Computed values

* Ba₂CuAuO₄ [P4/mmm, #123], Vac_Cu⁰ center, 32-atom cell: PBEsol+DMFT largest paramagnetic-state d-shell local moment at long times 0.036 μB, maximum short-time (τ = 0) d-shell moment 0.397 μB
* beta-Y2Si2O7 [C2/m], Mo substituting for Y, 1 in 6: PBEsol+DMFT largest paramagnetic-state d-shell local moment at long times 2.832 μB, maximum short-time (τ = 0) d-shell moment 2.979 μB
* TiMoCoAl [F-43m, #216]: PBEsol+DMFT largest paramagnetic-state d-shell local moment at long times 0.471 μB, maximum short-time (τ = 0) d-shell moment 1.750 μB
* YCo2Zn [R3m], (11-20) surface, 4.0 Å film: PBEsol+DMFT largest paramagnetic-state d-shell local moment at long times 0.672 μB, maximum short-time (τ = 0) d-shell moment 1.541 μB, QP mass enhancement 1.940